Simulation summary

AlHg2ZnSr2 [P-6m2] was studied in GGA-PBEsol (remark: doubtful: the cell and its end members may not have kept one structure), where its alloy formation enthalpy from the P-6m2 parent compounds Sr2Zn3Al and Sr2Hg3Al equals -21.62 meV/atom.